SrGeO3 (Pm-3m, cubic), (211) face | DD-RSH-CAM, as a correction to r2SCAN | ionisation energy by DD-RSH-CAM: 8.33 eV | electron affinity by DD-RSH-CAM: 5.10 eV
ScNb3C4 (Cmmm, orthorhombic) | r2SCAN meta-GGA | shear modulus: 205 GPa | Young's modulus: 492 GPa
Sm2TlTe (Cmcm) | r2SCAN+rVV10 | density: 8.81 g/cm³ | states at Fermi level: 0.48 per eV per atom
ordered CaSe0.25S0.75 (Pm-3m, cubic) | TDDFT on the F centre (PBE0, in an embedded cluster) | mean energy of the F centre's absorption band by TDDFT: 2.81 eV | photon energy of the lowest part of the F centre's band by TDDFT: 2.81 eV | splitting of the F centre's band by TDDFT: 0.00 eV
ErCoC2 (Amm2, orthorhombic) | r2SCAN meta-GGA | density: 8.98 g/cm³ | energy above competing phases: -63 meV/atom | states at Fermi level: 0.35 per eV per atom
Ba2Pt3 (Cmce) | r2SCAN meta-GGA | magnetic moment: 0.00 μB/atom
CuAlSnSe4 (I-4, tetragonal), (100) face | r2SCAN+rVV10 | surface energy: 0.61 J/m2
Mg2Ag5Al (P4/mmm, tetragonal) | r2SCAN meta-GGA | bulk modulus: 90 GPa
Sr6La2Al5Ta3O24 (R-3m) | r2SCAN, with faces that a learned potential relaxed and DFT didn't | formation energy of a 5 nm particle, from slabs that a learned potential relaxed and DFT didn't: -3.266 eV per atom
Ti3O2 (R-3c) | r2SCAN meta-GGA | volume: 11.1 Å³/atom
Bi2Te2S (Pnma, orthorhombic) | r2SCAN+rVV10 | formation energy: -0.28 eV/atom
Cr47C48As (P-62m, hexagonal) | r2SCAN meta-GGA | magnetic moment: 0.00 μB/atom
Pd4SiSb (Pnma, orthorhombic) | r2SCAN meta-GGA | volume: 15.9 Å³/atom
Hf5Ge4 (Pnma, orthorhombic), interstitial He atom | r2SCAN meta-GGA | binding energy of one added He atom: -2.62 eV | volume that one added He atom takes up: 7.9 Å³ | change of the cell's net moment with one He atom added: 0.00 μB
Ta18RhGe11 (C2), no spin | r2SCAN meta-GGA | volume: 16.5 Å³/atom
rutile SnO2 (P42/mnm, tetragonal) | HSE06 hybrid DFT | computed band gap: 2.56 eV [experimental value: band gap = 3.54 eV]
Sr2SnS4 (Ama2, orthorhombic), (100) face | r2SCAN meta-GGA | surface energy: 0.46 J/m2
tetradymite-type Sb2Te2Se, neutral Se vacancy defect, Se-rich | r2SCAN+rVV10 | formation energy: 2.07 eV
Ti2VMo2 (I4/mmm) | r2SCAN meta-GGA | density: 7.21 g/cm³ | energy above competing phases: 75 meV/atom | cohesive energy: 5.09 eV/atom | states at Fermi level: 1.18 per eV per atom
La4Ga6O15 (Ima2, orthorhombic), interstitial Cu atom | r2SCAN, against HSE06's band edges | defect's donor level, below the conduction-band bottom: 1.18 eV | defect's deepest level, from the nearer band edge: 2.16 eV | defect's acceptor level, above the valence-band top: 3.55 eV
AuSn3Se2 (I4/mmm, tetragonal) | r2SCAN meta-GGA | density: 7.82 g/cm³ | energy above competing phases: 50 meV/atom | cohesive energy: 3.34 eV/atom | states at Fermi level: 0.27 per eV per atom
Mg2MnF6 (P42/mnm, tetragonal), neutral Mn vacancy defect | r2SCAN+rVV10 | change of the net moment by a vacancy: -7 μB
Pd9Te4 (P21/c), (110) surface | RPBE | adsorption energy of OH by RPBE: 0.98 eV | adsorption energy of OOH by RPBE: 4.45 eV | adsorption energy of OH less that of OOH by RPBE: -3.471 eV
Ag2GaBSe4 (I-4, tetragonal), neutral Ag vacancy defect, Ag-rich | r2SCAN meta-GGA | formation energy: 0.48 eV
1T-NbTe2 | r2SCAN+D4 | density: 6.98 g/cm³ | energy above competing phases: 31 meV/atom | states at Fermi level: 0.56 per eV per atom [experimental value: NbTe2 (C2/m): density = 7.6 g/cm³]
Y3HfRh4 (P4/mmm, tetragonal) | r2SCAN meta-GGA | formation energy: -0.89 eV/atom
perovskite YTiO3 (Pnma, orthorhombic) | r2SCAN meta-GGA | bulk modulus: 194 GPa [experimental value: bulk modulus = 163 GPa (GdFeO3-type perovskite, isothermal, from high-pressure compression)]
Na3SiTe3 (P21/c), start: r²SCAN | G₀W₀@r2SCAN | least direct gap by G0W0 from r2SCAN: 3.46 eV | excess of the least direct gap over the band gap by G0W0 from r2SCAN: 0.01 eV
Mg3Ag4In (R-3m, rhombohedral), (0001) face | r2SCAN meta-GGA | work function: 4.31 eV
Co (Fm-3m), interstitial C | r2SCAN meta-GGA | binding energy of one added C atom: -1.75 eV | volume that one added C atom takes up: 4.0 Å³ | change of the cell's net moment with one C atom added: -2.34 μB
Mn2VO3(PO4) (Cm) | r2SCAN+U | shear modulus: 36 GPa | Young's modulus: 96 GPa
L21 Co2NbGa | r2SCAN meta-GGA | bulk modulus: 206 GPa